Computed values

With GGA-PBEsol, we obtain for a thin film exposing the (110) face of HoPO4 (about 10 Å thick, with S for the outermost O) a theoretical band-gap energy of 0.0 eV.
Calculations on the (010) Li5ReN4 surface (space group Pmmn, orthorhombic) (13.4 Å film) with r²SCAN yield a theoretical band-gap energy of 2.9 eV.
Calculations on an atomically thin sheet of Ta2CrS5Se (space group Cm, monoclinic) (2 layers) with HISS yield a theoretical band-gap energy of 0.0 eV.
With HSE, we obtain for RuCoNi3Ag3 (space group P1, triclinic) a theoretical band-gap energy of 0.0 eV.
Calculations on Y2ScIrGa3Ge2 (space group Amm2) with HSE yield a theoretical band-gap energy of 0.0 eV.
Calculations on the (100) MgRh2Zn2 surface (space group P4/mbm, tetragonal) (10.3 Å film) with HSE yield a theoretical band-gap energy of 0.0 eV.
With HSE, we obtain for a thin film exposing the (0001) face of Ti4In3 (about 12 Å thick ({0001} on the underlying hexagonal axes), with Mg for the outermost In) a theoretical band-gap energy of 0.0 eV.
Calculations on the (11-20) TlPtAsO6 surface (space group P312, trigonal) (10.2 Å film) with GGA-PBEsol (remark: doubtful: the gap is so narrow that the bands may be crossed or inverted) yield a theoretical band-gap energy of 0.1 eV.
Calculations on an atomically thin sheet of 4H-CdBr2 (4 layers) with HSE12s yield a theoretical band-gap energy of 4.3 eV. As measured, bulk CdBr2 (R-3m) has a band gap of 4.5 eV.
Calculations on CaMg2Cu2 (space group C2/m) with rev-vdW-DF2 yield a theoretical band-gap energy of 0.0 eV.
Calculations on the (11-20) Rh2Sn3 surface (space group P6_3/mmc, hexagonal) (4.2 Å film) with HSE12s yield a theoretical band-gap energy of 0.0 eV.
Calculations on Eu3Bi2S4F4 (space group I4/mmm) with HSE06+D3(BJ) yield a theoretical band-gap energy of 0.0 eV.
With GGA-PBEsol, we obtain for Cu5Co2PtNi6 (space group Cm) a theoretical band-gap energy of 0.0 eV.
With GGA-PBEsol, we obtain for the (100) GaAl4As2Sb3 surface (space group I-4m2, tetragonal) (8.4 Å film) a theoretical band-gap energy of 0.6 eV.
Calculations on the (100) BaMg2As2 surface (space group I4/mmm, tetragonal) (12.9 Å film) with HISS+SOC yield a theoretical band-gap energy of 1.0 eV.
With rMS-RPBEl, we obtain for the (110) Ta2Mo surface (space group I4/mmm, tetragonal) (6.8 Å film) a theoretical band-gap energy of 0.0 eV.